According to r2SCAN, vacancy-mediated palladium diffusion in ZrB₂ (zirconium boride) (P6/mmm) (on Zr's site, paired with a vacancy of Zr, rich limits set by the pure elements or spontaneous vacancies, ignoring other compounds) (remark: this method missed its lab check; may not be converged with the cell's size; diffusion in real samples may be far faster) has a diffusion activation energy at the equilibrium vacancy concentration under Zr-rich conditions of 9.41 eV and a diffusion activation energy at the equilibrium vacancy concentration under B-rich conditions of 6.21 eV. According to RPBE on r²SCAN geometries, vacancy-mediated osmium diffusion in Hf (hafnium metal) (P6₃/mmc) (on Hf's site, paired with a vacancy of Hf) (remark: the same calculation in r2SCAN missed its lab check on differences between solutes) has an Ea for diffusion, equilibrium cv of 3.01 eV and an activation energy of diffusion at a fixed vacancy concentration of 0.77 eV. According to PBEsol on r²SCAN geometries, vacancy-mediated antimony diffusion in W (wolfram) (Pm3̄n) (on W's site, paired with a vacancy of W) (remark: the same calculation in r2SCAN missed its lab check on differences between solutes) has an Ea for diffusion, equilibrium cv of 6.09 eV and an activation energy of diffusion at a fixed vacancy concentration of 2.34 eV. According to RPBE on r²SCAN geometries, Co migration by the vacancy mechanism in RhAl (Pm-3m) (on Al's site, paired with a vacancy of Al, rich limits set by the pure elements or spontaneous vacancies, ignoring other compounds) (remark: the same calculation in r2SCAN missed its lab check; diffusion in real samples may be far faster) has a diffusion activation energy at the equilibrium vacancy concentration under Rh-rich conditions of 2.38 eV and a diffusion activation energy at the equilibrium vacancy concentration under Al-rich conditions of 3.96 eV. At the r2SCAN level, vacancy-mediated sodium diffusion in Ni₂Si (dinickel silicide) (Pnma) (on Ni's site, paired with a vacancy of Ni, axes b < a < c, rich limits set by the pure elements or spontaneous vacancies, ignoring other compounds) (remark: this method missed its lab check; diffusion in real samples may be far faster) shows a diffusion activation energy at the equilibrium vacancy concentration under Ni-rich conditions of 2.38 eV and a diffusion activation energy at the equilibrium vacancy concentration under Si-rich conditions of 1.59 eV. According to optB86b-vdW on r²SCAN geometries, vacancy-mediated antimony diffusion in Au (gold) (Fm3̄m) (on Au's site, paired with a vacancy of Au) (remark: the same calculation in r2SCAN missed its lab check on differences between solutes) has an Ea for diffusion, equilibrium cv of 1.06 eV and an activation energy of diffusion at a fixed vacancy concentration of 0.45 eV. At the RPBE on r²SCAN geometries level, Pd migration by the vacancy mechanism in Mo3Si (Pm-3n) (on Mo's site, paired with a vacancy of Mo, rich limits set by the pure elements or spontaneous vacancies, ignoring other compounds) (remark: the same calculation in r2SCAN missed its lab check; an upper bound; diffusion in real samples may be far faster) shows a diffusion activation energy at the equilibrium vacancy concentration under Mo-rich conditions of 3.78 eV and a diffusion activation energy at the equilibrium vacancy concentration under Si-rich conditions of 3.37 eV. At the PBEsol on r²SCAN geometries level, vacancy-mediated beryllium diffusion in VN (vanadium(III) nitride) (P6̄m2) (on V's site, paired with a vacancy of V, rich limits set by the pure elements or spontaneous vacancies, ignoring other compounds) (remark: the same calculation in r2SCAN missed its lab check; a structure wasn't relaxed in its final electronic state; diffusion in real samples may be far faster) shows a diffusion activation energy at the equilibrium vacancy concentration under V-rich conditions of 6.37 eV and a diffusion activation energy at the equilibrium vacancy concentration under N-rich conditions of 3.62 eV. According to RPBE on r²SCAN geometries, vacancy-mediated rhodium diffusion in Ru₂Al₃ (I4/mmm) (on Ru's site, paired with a vacancy of Ru, rich limits set by the pure elements or spontaneous vacancies, ignoring other compounds) (remark: the same calculation in r2SCAN missed its lab check; an upper bound; diffusion in real samples may be far faster) has a diffusion activation energy at the equilibrium vacancy concentration under Ru-rich conditions of 5.25 eV and a diffusion activation energy at the equilibrium vacancy concentration under Al-rich conditions of 3.57 eV. According to RPBE on r²SCAN geometries, Sb migration by the vacancy mechanism in Ni2Al3 (P-3m1) (starting from Sb on Ni's site and a vacancy of Ni, whose lowest pair has Sb moved to Al's site, rich limits set by the pure elements or spontaneous vacancies, ignoring other compounds) (remark: the same calculation in r2SCAN missed its lab check; may not be converged with the cell's size; an upper bound; diffusion in real samples may be far faster) has a diffusion activation energy at the equilibrium vacancy concentration under Ni-rich conditions of 2.96 eV and a diffusion activation energy at the equilibrium vacancy concentration under Al-rich conditions of 1.47 eV. At the optB86b-vdW on r²SCAN geometries level, vacancy-mediated iron diffusion in NbN (niobium(III) nitride) (P6̄m2) (on Nb's site, paired with a vacancy of Nb, rich limits set by the pure elements or spontaneous vacancies, ignoring other compounds) (remark: the same calculation in r2SCAN missed its lab check; diffusion in real samples may be far faster) shows a diffusion activation energy at the equilibrium vacancy concentration under Nb-rich conditions of 6.05 eV and a diffusion activation energy at the equilibrium vacancy concentration under N-rich conditions of 3.38 eV. According to optB86b-vdW on r²SCAN geometries, vacancy-mediated rhodium diffusion in TiSi (titanium monosilicide) (Pnma) (on Ti's site, paired with a vacancy of Ti, axes b < c < a, rich limits set by the pure elements or spontaneous vacancies, ignoring other compounds) (remark: the same calculation in r2SCAN missed its lab check; diffusion in real samples may be far faster) has a diffusion activation energy at the equilibrium vacancy concentration under Ti-rich conditions of 5.99 eV and a diffusion activation energy at the equilibrium vacancy concentration under Si-rich conditions of 4.44 eV. According to PBEsol on r²SCAN geometries, vacancy-mediated ruthenium diffusion in TaN (tantalum(III) nitride) (P6̄2m) (on Ta's site, paired with a vacancy of Ta, rich limits set by the pure elements or spontaneous vacancies, ignoring other compounds) (remark: the same calculation in r2SCAN missed its lab check; may not be converged with the cell's size; diffusion in real samples may be far faster) has a diffusion activation energy at the equilibrium vacancy concentration under Ta-rich conditions of 6.57 eV and a diffusion activation energy at the equilibrium vacancy concentration under N-rich conditions of 3.88 eV. At the optB86b-vdW on r²SCAN geometries level, vacancy-mediated iridium diffusion in NiAl (nickel monoaluminide) (Pm3̄m) (starting from Ir on Al's site and a vacancy of Al, whose lowest pair has Ir moved to Ni's site, rich limits set by the pure elements or spontaneous vacancies, ignoring other compounds) (remark: the same calculation in r2SCAN missed its lab check; a lower, disordered structure isn't counted; an upper bound; diffusion in real samples may be far faster) shows a diffusion activation energy at the equilibrium vacancy concentration under Ni-rich conditions of 2.53 eV and a diffusion activation energy at the equilibrium vacancy concentration under Al-rich conditions of 3.59 eV. According to RPBE on r²SCAN geometries, vacancy-mediated aluminum diffusion in HfC (hafnium(IV) carbide) (Fm3̄m) (on C's site, paired with a vacancy of C, rich limits set by the pure elements or spontaneous vacancies, ignoring other compounds) (remark: the same calculation in r2SCAN missed its lab check; diffusion in real samples may be far faster) has a diffusion activation energy at the equilibrium vacancy concentration under Hf-rich conditions of 2.63 eV and a diffusion activation energy at the equilibrium vacancy concentration under C-rich conditions of 3.75 eV. According to PBEsol on r²SCAN geometries, vacancy-mediated chromium diffusion in Mo₂C (molybdenum hemicarbide) (Pbcn) (on Mo's site, paired with a vacancy of Mo, axes a < c < b, rich limits set by the pure elements or spontaneous vacancies, ignoring other compounds) (remark: the same calculation in r2SCAN missed its lab check; diffusion in real samples may be far faster) has a diffusion activation energy at the equilibrium vacancy concentration under Mo-rich conditions of 5.59 eV and a diffusion activation energy at the equilibrium vacancy concentration under C-rich conditions of 5.29 eV. According to optB86b-vdW on r²SCAN geometries, Cd migration by the vacancy mechanism in Ag (Fm-3m) (on Ag's site, paired with a vacancy of Ag) (remark: the same calculation in r2SCAN missed its lab check on differences between solutes) has an Ea for diffusion, equilibrium cv of 1.56 eV and an activation energy of diffusion at a fixed vacancy concentration of 0.61 eV. According to r2SCAN, vacancy-mediated cadmium diffusion in RuTi (Pm3̄m) (on Ti's site, paired with a vacancy of Ti, rich limits set by the pure elements or spontaneous vacancies, ignoring other compounds) (remark: this method missed its lab check; may not be converged with the cell's size; an upper bound; diffusion in real samples may be far faster) has a diffusion activation energy at the equilibrium vacancy concentration under Ru-rich conditions of 4.92 eV and a diffusion activation energy at the equilibrium vacancy concentration under Ti-rich conditions of 6.62 eV. At the optB86b-vdW on r²SCAN geometries level, vacancy-mediated molybdenum diffusion in NbSi₂ (niobium disilicide) (P6₂22) (on Nb's site, paired with a vacancy of Nb, rich limits set by the pure elements or spontaneous vacancies, ignoring other compounds) (remark: the same calculation in r2SCAN missed its lab check; an upper bound; diffusion in real samples may be far faster) shows a diffusion activation energy at the equilibrium vacancy concentration under Nb-rich conditions of 8.45 eV and a diffusion activation energy at the equilibrium vacancy concentration under Si-rich conditions of 6.85 eV. At the RPBE on r²SCAN geometries level, vacancy-mediated palladium diffusion in Ni₃Si (trinickel silicide) (Pm3̄m) (on Ni's site, paired with a vacancy of Ni, rich limits set by the pure elements or spontaneous vacancies, ignoring other compounds) (remark: the same calculation in r2SCAN missed its lab check; an upper bound; diffusion in real samples may be far faster) shows a diffusion activation energy at the equilibrium vacancy concentration under Ni-rich conditions of 2.30 eV and a diffusion activation energy at the equilibrium vacancy concentration under Si-rich conditions of 1.73 eV. At the PBEsol on r²SCAN geometries level, Sn migration by the vacancy mechanism in WC (P-6m2) (on W's site, paired with a vacancy of W, rich limits set by the pure elements or spontaneous vacancies, ignoring other compounds) (remark: the same calculation in r2SCAN missed its lab check; diffusion in real samples may be far faster) shows a diffusion activation energy at the equilibrium vacancy concentration under W-rich conditions of 10.10 eV and a diffusion activation energy at the equilibrium vacancy concentration under C-rich conditions of 9.61 eV. At the r2SCAN level, vacancy-mediated iridium diffusion in TiC (titanium(IV) carbide) (Fm3̄m) (on C's site, paired with a vacancy of C, rich limits set by the pure elements or spontaneous vacancies, ignoring other compounds) (remark: this method missed its lab check; diffusion in real samples may be far faster) shows a diffusion activation energy at the equilibrium vacancy concentration under Ti-rich conditions of 2.04 eV and a diffusion activation energy at the equilibrium vacancy concentration under C-rich conditions of 2.84 eV. According to PBEsol on r²SCAN geometries, Ca migration by the vacancy mechanism in Ti5Si3 (P63/mcm) (on Ti's site, paired with a vacancy of Ti, rich limits set by the pure elements or spontaneous vacancies, ignoring other compounds) (remark: the same calculation in r2SCAN missed its lab check; an upper bound; diffusion in real samples may be far faster) has a diffusion activation energy at the equilibrium vacancy concentration under Ti-rich conditions of 5.68 eV and a diffusion activation energy at the equilibrium vacancy concentration under Si-rich conditions of 4.33 eV. At the RPBE on r²SCAN geometries level, Sc migration by the vacancy mechanism in RuAl (Pm-3m) (starting from Sc on Ru's site and a vacancy of Ru, whose lowest pair has Sc moved to Al's site, rich limits set by the pure elements or spontaneous vacancies, ignoring other compounds) (remark: the same calculation in r2SCAN missed its lab check; an upper bound; diffusion in real samples may be far faster) shows a diffusion activation energy at the equilibrium vacancy concentration under Ru-rich conditions of 3.54 eV and a diffusion activation energy at the equilibrium vacancy concentration under Al-rich conditions of 2.27 eV. At the optB86b-vdW on r²SCAN geometries level, vacancy-mediated lanthanum diffusion in TiSi₂ (titanium disilicide) (Cmcm) (on Si's site, paired with a vacancy of Si, axes a < c < b, rich limits set by the pure elements or spontaneous vacancies, ignoring other compounds) (remark: the same calculation in r2SCAN missed its lab check; diffusion in real samples may be far faster) shows a diffusion activation energy at the equilibrium vacancy concentration under Ti-rich conditions of -0.06 eV and a diffusion activation energy at the equilibrium vacancy concentration under Si-rich conditions of 0.79 eV. According to PBEsol on r²SCAN geometries, vacancy-mediated iridium diffusion in MoN (molybdenum mononitride) (Pnma) (on Mo's site, paired with a vacancy of Mo, axes b < c < a, rich limits set by the pure elements or spontaneous vacancies, ignoring other compounds) (remark: the same calculation in r2SCAN missed its lab check; the perfect host can distort, which makes this less sure; diffusion in real samples may be far faster) has a diffusion activation energy at the equilibrium vacancy concentration under Mo-rich conditions of 3.73 eV and a diffusion activation energy at the equilibrium vacancy concentration under N-rich conditions of 2.66 eV. At the optB86b-vdW on r²SCAN geometries level, vacancy-mediated cobalt diffusion in IrO₂ (iridium(IV) oxide) (P4₂/mnm) (on Ir's site, paired with a vacancy of Ir, rich limits set by the pure elements or spontaneous vacancies, ignoring other compounds) (remark: the same calculation in r2SCAN missed its lab check; a lower path may be missing; diffusion in real samples may be far faster) shows a diffusion activation energy at the equilibrium vacancy concentration under Ir-rich conditions of 7.15 eV and a diffusion activation energy at the equilibrium vacancy concentration under O-rich conditions of 4.31 eV. At the r2SCAN level, vacancy-mediated palladium diffusion in V₂AlC (vanadium aluminium carbide) (P6₃/mmc) (on Al's site, paired with a vacancy of Al) (remark: this method missed its lab check; diffusion in real samples may be far faster) shows an activation energy of diffusion with equilibrium vacancies, referenced to bulk Al of 4.00 eV. At the RPBE on r²SCAN geometries level, vacancy-mediated yttrium diffusion in HfB₂ (hafnium diboride) (P6/mmm) (on Hf's site, paired with a vacancy of Hf, rich limits set by the pure elements or spontaneous vacancies, ignoring other compounds) (remark: the same calculation in r2SCAN missed its lab check; may not be converged with the cell's size; diffusion in real samples may be far faster) shows a diffusion activation energy at the equilibrium vacancy concentration under Hf-rich conditions of 10.74 eV and a diffusion activation energy at the equilibrium vacancy concentration under B-rich conditions of 7.81 eV. At the RPBE on r²SCAN geometries level, vacancy-mediated cadmium diffusion in NbAl₃ (niobium trialuminide) (I4/mmm) (on Al's site, paired with a vacancy of Al, rich limits set by the pure elements or spontaneous vacancies, ignoring other compounds) (remark: the same calculation in r2SCAN missed its lab check; diffusion in real samples may be far faster) shows a diffusion activation energy at the equilibrium vacancy concentration under Nb-rich conditions of 2.41 eV and a diffusion activation energy at the equilibrium vacancy concentration under Al-rich conditions of 2.97 eV. According to RPBE on r²SCAN geometries, Au migration by the vacancy mechanism in Os (P63/mmc) (on Os's site, paired with a vacancy of Os) (remark: the same calculation in r2SCAN missed its lab check on differences between solutes) has an Ea for diffusion, equilibrium cv of 5.45 eV and an activation energy of diffusion at a fixed vacancy concentration of 2.38 eV. At the RPBE on r²SCAN geometries level, In migration by the vacancy mechanism in HfN (Fm-3m) (on N's site, paired with a vacancy of N, rich limits set by the pure elements or spontaneous vacancies, ignoring other compounds) (remark: the same calculation in r2SCAN missed its lab check; diffusion in real samples may be far faster) shows a diffusion activation energy at the equilibrium vacancy concentration under Hf-rich conditions of 2.54 eV and a diffusion activation energy at the equilibrium vacancy concentration under N-rich conditions of 3.31 eV.